* aluminum nitride (AlN), substitutional Mo on the Al site (MoAl), charge +2, spin 1/2, about Cs symmetry, nucleus: N with 1 Mo at 1.91 Å and 3 Al at 1.94 to 1.97 Å, 1.91 Å from the atom with the most spin, mean of 2 alike: HSE06 principal ¹⁴N hyperfine value (smallest in size) 4.18 MHz, principal ¹⁴N hyperfine value (middle in size) -4.33 MHz, principal ¹⁴N hyperfine value (largest in size) -4.80 MHz, core-polarization part of the isotropic ¹⁴N hyperfine coupling -1.42 MHz
* gallium nitride (GaN), substitutional W on the Ga site (WGa), charge +2, spin 1/2, about Cs symmetry, nucleus: N with 1 W at 1.94 Å and 3 Ga at 2.03 Å, 1.94 Å from the atom with the most spin: HSE06 net p spin on the atom (in its PAW sphere) 0.012 electrons
* isolated B impurity on an outermost-layer site of the (111) surface of ferromagnetic Ni: rev-vdW-DF2 (remark: this method missed its lab check on pure metals) substitution energy (B taken from gaseous BH3 minus 3/2 H2, Ni returned to ferromagnetic solid Ni) -0.84 eV, segregation energy (from the like site 4.0 Å deep, negative if this site is favored) -0.45 eV
* t-phase Hf₀.₅Zr₀.₅O₂ (P42/nmc) with 6.25% Tm (cation-site basis) and 1.56% compensating O vacancies (O-site basis), stress-free, one quasi-random Hf15Zr15Tm2O63 cell: LDA (remark: not checked against measurements) mean optical permittivity 5.35
* pyridine adsorbed on α-quartz SiO2(0001) with 9.7 F per nm², coverage 0.70 per nm², intact: ωB97M-V//r²SCAN+rVV10 (remark: not checked against measurements) adsorption energy (negative if bound) -0.77 eV
* 4H-SiC in P63mc, Cl on C's site next to P on Si's site, 4H polytype, charge +1, spin 1/2, on the hexagonal site of C and the hexagonal site of Si, about Cs symmetry, nucleus: Si with 4 C at 1.88 to 1.90 Å, 2.65 Å from the atom with the most spin, mean of 2 alike: r²SCAN on HSE06 geometries (remark: the isotropic part lacks core polarization) isotropic ²⁹Si hyperfine coupling a -22.8 MHz, axial ²⁹Si hyperfine coupling b (A∥ = a + 2b) -1.08 MHz
* theta-Al₂O₃, Ru in an interstitial position (Ruᵢ), in the lowest form on its migration path: r²SCAN (remark: the supercell may bias an open shell's anisotropy; not checked against measurements) lowest principal value of the elastic dipole (positive if it expands the crystal) (charge +1, Fermi level at the valence band top) 5.9 eV, middle principal value of the elastic dipole (positive if it expands the crystal) (charge +1, Fermi level at the valence band top) 18.4 eV, highest principal value of the elastic dipole (positive if it expands the crystal) (charge +1, Fermi level at the valence band top) 30.5 eV
* hexagonal MoTe₂, substitutional vanadium on the Mo site: HSE06 (remark: this method missed its lab check on levels) zero phonon line (electron capture at charge 0) 0.91 eV, relaxation energy (electron capture at charge 0) 0.03 eV, emission peak if radiative (electron capture at charge 0) 0.88 eV, emission width at 300 K (electron capture at charge 0) 0.09 eV
* cristobalite-like GeSe₂ in I4̄2d, No. 122, Ta in an interstitial position (Taᵢ): G0W0@r²SCAN + r²SCAN+rVV10 relaxation energies (remark: a lower state may be missing; spin-orbit coupling matters here, and is left out; less sure for a partly filled d or f shell; a charge may not be stable; not converged with the cell's size; not checked against measurements) transition level above valence band (+2/+1) 1.12 eV, transition level above valence band (+1/0) 1.35 eV, transition level above valence band (-2/-3) 2.44 eV
* aqueous conversion of [Bi(C3H4N2)2(H2O)6]³⁺ (dodecahedral, singlet, ligand bound by 2 ring N, protonated at ring N ×2) to [Bi(C3H4N2)2(H2O)5]³⁺ (pentagonal bipyramidal, singlet, ligand bound by 2 ring N, protonated at ring N ×2), balanced by liquid water; ligand, in any protonation state: imidazole: r²SCAN-D4/SMD//B3LYP-D4 with no outer waters (remark: not checked against measurements) standard Gibbs energy change at 25 °C -1.6 kJ/mol
* gas-phase ligand-exchange reaction (C5H5)Mo(CO)2(C3H5) + AlH(CH₃)₂ → (C5H5)Mo(CO)2H + Al(CH₂CHCH₂)(CH₃)₂: PW6B95-D3(BJ)//ωB97X-D3(BJ) (remark: not checked against measurements) transition-state enthalpy at 298 K (relative to the separated reactants, singlet path, step 1 of 2) 58.2 kJ/mol
* reaction Mo(acac)3* → Mo(acac)2* + acac* on Mo(110) precovered with 3.4 C₂H₅ per nm², 1.75 nm² cell, acac: acetylacetonate: harmonic transition-state theory on RPBE//rev-vdW-DF2 (remark: may be too fast, as any rise to the separated fragments isn't counted) log10 of the reaction probability per collision from the gas (300 °C, if the layer doesn't block it) -30.5
* amorphous Ga-Zn oxide (Ga:Zn = 2:1), O atom (neighbours Ga at 1.85 Å (which has 4 O), Ga at 1.93 Å (3 O), Zn at 2.08 Å (4 O); 3.7 Å from the defect) at an O vacancy holding one H (charge -1; as H on metal; the missing O was bonded to 2 Ga and 1 Zn; nearest metals Ga at 1.8 Å, Ga at 1.9 Å, Ga at 3.1 Å, Ga at 3.1 Å and Zn at 3.3 Å): r²SCAN (remark: such values missed their lab check; a learned potential made the glass; metals trap two of the electrons; the sign means little, as η is near 1) quadrupole coupling C_Q of ¹⁷O 5.68 MHz, field-gradient asymmetry η 0.97
* amorphous In-Ga-Zn-O (In:Ga:Zn = 1:1:2), O atom (bonded to 1 In, 1 Ga and 2 Zn; 3.09 Å from the defect) at an O vacancy holding one H (charge +1; as H on metal; the missing O was bonded to 2 In and 2 Zn; nearest metals Zn at 1.7 Å, In at 2.2 Å, In at 2.5 Å, Zn at 2.7 Å and Ga at 3.2 Å): HSE06 on r²SCAN geometries (remark: such values missed their lab check; a learned potential made the glass) quadrupole coupling C_Q of ¹⁷O -2.35 MHz
* bond cleavage in WOF* forming WF* + O* on Si-terminated tetragonal WSi₂(112) after preadsorption of 9.6 O atoms nm⁻², 1.24 nm² cell: optB88-vdW//rev-vdW-DF2 (remark: the same calculation in rev-vdW-DF2 missed its lab check on clean surfaces' barriers; the surface itself rearranges; the layer rearranges into a lower form than its reference; an adsorbed state may be short-lived; the layer has a lower arrangement that the search missed; the barrier may be too high, as the path starts above the reactants' lowest state; the saddle has no imaginary mode on a rigid slab; the layer rearranges into a higher form than its reference, and a lower one may exist; the search may have missed a lower arrangement of the layer; may include a further rebuilding of the surface; the barrier may be too low, as DFT didn't follow the whole path) reverse activation barrier from the separately adsorbed products 2.19 eV
* the aqueous cleavage of the Si-O bond of Si(OSiH3)(OH)2-OH (a cluster model of SiO2) by H2PO4⁻, 3 further explicit waters, etchant at 1 mol/L, associative path: r²SCAN-D4/SMD//B3LYP-D4 (remark: this method missed its lab check) Gibbs energy of the product complex relative to the separated reactants (25 °C) -6.4 kJ/mol